First-principles data

According to r2SCAN on HSE06 geometries, W on Hf's site next to interstitial H in HfZrO4 (Pc) (polar orthorhombic phase, Hf and Zr in alternate (001) planes, charge -2, spin 1/2, about C1 symmetry, nucleus: Hf with 7 O at 2.03 to 2.31 Å, 3.83 Å from the atom with the most spin) (remark: hardly checked against measurements for such a metal; the isotropic part lacks core polarization) has an isotropic hyperfine coupling constant of ¹⁷⁷Hf of 2.77 MHz and a dipolar ¹⁷⁷Hf hyperfine coupling constant T (A∥ = a_iso + 2T) of 0.11 MHz.
According to DD-PBE0 on HSE06 geometries, C on O's site next to Ti on Hf's site in monoclinic HfO2 (P21/c) (charge -1, spin 1/2, on the O site with 4 Hf at a mean 2.20 Å, about C1 symmetry, nucleus: Hf with 6 O at 2.03 to 2.26 Å and 1 C at 2.34 Å, 2.34 Å from the atom with the most spin) (remark: hardly checked against measurements for such a metal; this charge is never the stable one; the isotropic part lacks core polarization) has an isotropic hyperfine coupling constant of ¹⁷⁷Hf of 102 MHz and a dipolar ¹⁷⁷Hf hyperfine coupling constant T (A∥ = a_iso + 2T) of 13.8 MHz.